Computed values

VSb2O5 [Pnma] by r²SCAN+U → formation energy per atom -1.87 eV per atom
Ti5Co4Au [P4/mmm] by r²SCAN → formation energy per atom -0.39 eV per atom
Pd5Au4Al4 [I4/m] by r²SCAN → formation energy per atom -0.58 eV per atom
C16H12N2O [P1] by r²SCAN+rVV10 → formation energy per atom 0.01 eV per atom
Na2CdNiCl6 [R3] by r²SCAN+U → formation energy per atom -1.51 eV per atom
KBr2Cl [Cm] by r²SCAN+rVV10 → formation energy per atom -1.11 eV per atom
Zr3Ir2PdIn2Al [Amm2] by r²SCAN → formation energy per atom -0.84 eV per atom
La3BiS2 [P-3m1] by r²SCAN+rVV10 → formation energy per atom -2.02 eV per atom